Computed values

According to rev-vdW-DF2, CH₃N(CH)CH₃ on Al-terminated ZrAl₃(110) with the ZrAl₃-type (D0₂₃) structure has a closest C(ads)–Al(surf) contact of 1.97 Å, a closest C(ads)–Zr(surf) contact of 2.59 Å, a closest N(ads)–Al(surf) contact of 1.97 Å and a maximum C-N bond length within the adsorbate of 1.52 Å. At the r2SCAN+rVV10 level, a gain peak (mostly the symmetric C-H stretch of CH3 bonded to N) in the infrared difference spectrum (after less before, reacting groups only, field normal to the surface, 20 cm-1 line width) of the step SiMe3(NMe2) → SiMe3* + NMe2* on bare Cu(110) surface (1.1 nm² supercell) (remark: such values missed their lab check in r2SCAN+rVV10; the product may have lower forms) shows a harmonic frequency ω of 2932 cm⁻¹. According to HSE06, a vacancy–tungsten defect pair (V_{Hf}–W_{Hf}) in HfZrO₄ (HZO) (Pc) (polar orthorhombic phase, Hf and Zr in alternate (001) planes, charge -3, spin 1/2, about C1 symmetry, nucleus: Zr with 7 O at 1.94 to 2.46 Å, 3.87 Å from the atom with the most spin) (remark: not checked against measurements) has a CQ(⁹¹Zr) of -27.1 MHz and an EFG asymmetry parameter η of 0.45. At the ωB97X-D3(BJ) level, the gas-phase abstraction Sc(Me-amd)3 + H → Sc(CH3NC(CH2)NCH3)(Me-amd)2 + H2 (Me-amd: N,N'-dimethylacetamidinate) shows a doublet TS entropy relative to isolated reactants (T = 298 K, p = 1 bar) of -97.3 J/(mol K) and a zero-point energy of the doublet transition state relative to the separated reactants of -5.8 kJ/mol. According to HSE06, polar orthorhombic (Pca21) HfO2 with Sr on 6.25% of the cation sites and W on 6.25% of the cation sites (stress-free, one quasi-random Hf28Sr2W2O64 cell, single domain, axis 1 the long one and 3 along the polarization as counted from fluorite) (remark: not checked against measurements) has a piezoelectric constant e33 of -1.65 C/m², a piezoelectric constant e31 of -2.95 C/m², a piezoelectric constant e32 of -1.73 C/m², a piezoelectric constant e15 of -0.42 C/m² and a piezoelectric constant e24 of 0.49 C/m². At the r2SCAN molecular dynamics level, the recoil ejection of ZnCl from the surface of initially bare wurtzite ZnO(10-10), then modified (O replaced by 2 Cl: 4.5 per nm²) (kick along the outward normal to the group ZnCl as a whole with ligands that it shared with its neighbours, which has 1 Zn-O, 2 Zn-Cl and 1 Cl-Zn bonds to the surface and whose Zn lies 1.23 Å below the highest atom, 1.34 nm² cell at 0 K, one trajectory after a recoil of 9.182 eV, the departing fragment being the kicked atoms with any ligands that hung on them, less any that have broken away) (remark: may be off, as the trajectory didn't conserve energy well) shows a m_sph of the departing fragment at t = 108.59 fs of 0.00 μB, a m_sph of the departing fragment at t = 135.1 fs of 0.00 μB, a m_sph of the departing fragment at t = 186.58 fs of 0.00 μB, a m_sph of the departing fragment at t = 240.42 fs of 0.00 μB and a m_sph of the departing fragment at t = 303.41 fs of 0.00 μB. According to rev-vdW-DF2, HI* on Al/Cu-terminated θ-CuAl₂(101) (remark: this method missed its lab check on binding energies; some starts fell apart, so it may be short-lived) has a harmonic Gibbs free energy of adsorption at 10 Pa and 200 °C of 0.73 eV, a harmonic Gibbs free energy of adsorption at 10 Pa and 300 °C of 0.94 eV and a harmonic Gibbs free energy of adsorption at 10 Pa and 400 °C of 1.14 eV. According to PBEsol on r2SCAN+rVV10 geometries, an unsupported (001) nanosheet comprising 6 cationic layers of orthorhombic Pca21-Hf₀.₅Zr₀.₅O₂ (P ∥ c, Hf/Zr layer-ordered, 1×2 supercell, passivated by 2 OH⁻ on the +P face and 2 H⁺ on the −P face, 2 Lu_Hf + 1 V_O per 53 Å², dopants in the central layers) (remark: not checked against measurements; includes a rearrangement of a face) has a ΔE_sol for host + bixbyite Lu₂O₃ → Lu-doped host + monoclinic HfO₂ of -0.087 eV per Lu.